Computed values

| formula | symmetry | method | remark | direction-averaged hole mass m_h (harmonic mean) [m₀] |
|---|---|---|---|---|
| SnSi3O8 | P3 | PBEsol | doubtful | 2.348 |